Calculated properties

We ran rev-vdW-DF2 on AlF$_{3}$ adsorbed on the Al/Ni-terminated NiAl(110) surface and found that its d$_{min}$(Al–Ni), adsorbate Al to surface Ni is 2.33 angstrom, its shortest bond from adsorbate Al to surface Al is 2.87 angstrom, its d$_{min}$(F–Al), adsorbate F to surface Al is 1.92 angstrom and its longest intra-adsorbate Al-F bond length is 1.81 angstrom. We ran rev-vdW-DF2 on AlH$_{3}$ adsorbed on the Ni(111) surface and found that its d$_{min}$(Al–Ni), adsorbate Al to surface Ni is 2.32 angstrom, its d$_{min}$(H–Ni), adsorbate H to surface Ni is 1.60 angstrom and its intramolecular Al–H bond length of the adsorbed species is 1.77 angstrom.